DFT results

DFT-r2SCAN run on amorphous form of InGaZnO4, O atom (bonded to 2 In and 1 Ga; to 2 In and 2 Ga without the defect; 2.79 Å from the defect) at an O vacancy holding two H (charge +2; as one H on metal and a hydroxyl; the missing O was bonded to 1 Ga and 3 Zn; nearest metals Zn at 1.8 Å, Zn at 1.9 Å, Zn at 2.7 Å, Ga at 3.1 Å and In at 3.4 Å) (remark: not checked against measurements; a learned potential made the glass; without the cell's charged background, about 0.2 eV higher per unit of positive charge; with the core hole its sign may differ) finished: initial-state contribution to the O 1s binding energy shift from the average over O atoms in the defect-free film = -0.09 eV, change in the atom's initial-state O 1s binding energy on introducing the defect = 0.00 eV